Compound & Symmetry & Case & Method & Remark & Result \\
\hline
wurtzite AlN & P63mc & Ti on Al's site next to Y on Al's site, charge -1, spin 1, about Cs symmetry, nucleus: Al with 4 N at 1.89 to 1.92 Å, 2.85 Å from the atom with the most spin & r2SCAN on HSE06 geometries & the isotropic part lacks core polarization & ²⁷Al Fermi contact coupling A_iso 3.21 MHz; ²⁷Al anisotropic hyperfine constant b (A∥ = a + 2b) 0.53 MHz \\
surface reaction Al(CH₃)₃(ads) + MoCl₅(ads) → Al(CH₃)₃Cl(ads) + MoCl₄(ads) on Mo(111) & - & - & optB88-vdW//rev-vdW-DF2 & the same calculation in rev-vdW-DF2 missed its lab check; only an estimate, as no saddle converged; further bonds break past the saddle; the top lies below the separated reactants or products & activation energy E_a (reference: reactants adsorbed separately) 0.14 eV \\
amorphous HfO₂ with a surface OH density of 6.7 nm⁻² & - & surface O atom (bonded to 3 Hf, and to Ti of the adsorbate; 2.7 Å below the adsorbate-free surface's top heavy atom) beside intact adsorbed Ti(OMe)4, adsorbate coverage of 0.84 per nm² & r2SCAN on r2SCAN+rVV10 geometries & one small patch, and a learned potential made the glass; a bond of the surface opens & initial-state Bader charge of O (no core hole) -1.32 e; Bader atomic charge q(O) in the core-hole final state, hole charge counted -0.81 e \\
α-cristobalite SiO2(101) with 4.9 single silanols per nm² & - & band of the Si-O stretch of OH bonded to Al and Si (one mode per cell) at the reacting site after the step O-SiMe3* + AlMe3 → O-AlMe2* + SiMe4 (earlier: SiMe3(NMe2) binds at O-H and loses NMe2 as HNMe2), 1.6 nm² cell & r2SCAN+rVV10 & not checked against measurements; the product may have lower forms; less sure, as it couples to atoms that were held & absolute IR intensity A per cell (E-field perpendicular to the surface) 21 km/mol \\
Ru(0001) slab with H adatoms in threefold fcc sites at full monolayer coverage & - & C atom (in a molecule with no bond to the surface; bonded to 3 H and C; one of 3 alike) of intact adsorbed AlEt3, adsorbate coverage of 0.99 per nm² & RPBE ΔSCF on r2SCAN+rVV10 geometries & not checked against measurements & core-level C 1s binding-energy shift (relative to C bonded to 3 H and C in gaseous AlEt3, after adding the adsorbate-free surface's work function) -1.63 eV \\
gaseous Cr(CO)4(NMe3) & - & name: tetracarbonyl(trimethylamine)chromium & ωB97X-D3(BJ) & - & zero-point energy E_ZP 4.306 eV \\
gaseous InMe(OEt) & - & name: ethoxo(methyl)indium & binary-encounter-Bethe (BEB) theory on G0W0 levels//ωB97X-D3(BJ) & not checked against measurements & total electron-impact ionization cross section at 8 eV 0.0570 Å²; total electron-impact ionization cross section at 10 eV 0.414 Å²; total electron-impact ionization cross section at 12 eV 1.16 Å²; total electron-impact ionization cross section at 15 eV 2.76 Å²; total electron-impact ionization cross section at 20 eV 6.15 Å²; total electron-impact ionization cross section at 30 eV 10.9 Å² \\
F_i defect in amorphous Ga-Zn oxide, cation ratio Ga:Zn = 2:1 & - & site where it relaxes to a fluoride ion in the -1 charge state, F coordinated to Ga (1.92 Å) and Zn (2.09 Å), Fermi level at the CBM, relative to ½F₂ & HSE06 (relaxed in HSE06) & a learned potential made the glass; not checked against measurements; one site in one model & formation energy in charge state -1 -3.76 eV \\
reaction AlH3(N(CH3)3)* → AlH3* + N(CH3)3* on Al/Rh-terminated RhAl(110) precovered with 5.9 Cl per nm² & - & 1.01 nm² of surface per periodic cell & harmonic transition-state theory on r2SCAN+rVV10//rev-vdW-DF2 & the same calculation in rev-vdW-DF2 missed its lab check on clean surfaces' barriers; the layer rearranges into a higher form than its reference, and a lower one may exist; the barrier may be too high, as the path starts above the reactants' lowest state; only an estimate, as no saddle converged; may be too fast, as any rise to the separated fragments isn't counted & log10 of the forward rate constant in s⁻¹ at 200 °C 1.5; log10 of the forward rate constant in s⁻¹ at 300 °C 3.7; log10 of the forward rate constant in s⁻¹ at 400 °C 5.2 \\
rock-salt magnesium monoxide & - & Ga(Mg)-Ga(Mg) associate, charge 0, atom: O with 4 Mg at 1.96 to 2.23 Å and 2 Ga at 2.00 to 2.39 Å, 2.0 Å from the defect & r2SCAN ΔSCF & such values missed their lab check & O 1s BE shift vs. pristine crystal -0.52 eV; initial-state O 1s binding-energy shift with respect to the pristine crystal 0.12 eV; ΔE_B(O 1s) due to final-state effects (vs. the pristine host) -0.64 eV \\
alpha-aluminium oxide & - & Zn(Al)-Ca(Al) associate, most stable configuration of each charge state & hybrid DFT (HSE06) & not checked against measurements & minimum principal component of the elastic dipole tensor for q = 0 (positive = expansive) 24.5 eV; second-largest principal component of the elastic dipole tensor for charge state 0 (positive if the defect expands the lattice) 27.8 eV; elastic dipole tensor, max. principal value (q = 0, > 0 for expansion) 37.2 eV \\
Sr-deficient perovskite SrHfO₃ with 1 Sr-site vacancy and 2 Sr-site Gd per 8 f.u. & - & 0 K clamped monodomain response, lowest-energy atomic arrangement found, zero-stress geometry in Pm, axes a_pc ≤ b_pc ≤ c_pc & DFT-PBEsol & the same calculation in r2SCAN+rVV10 missed its lab check & mean static dielectric constant ε_0 25.0; static κ along the a axis 27.6; static relative permittivity along the b axis 24.3; total (ionic + electronic) dielectric constant in the c direction 23.1 \\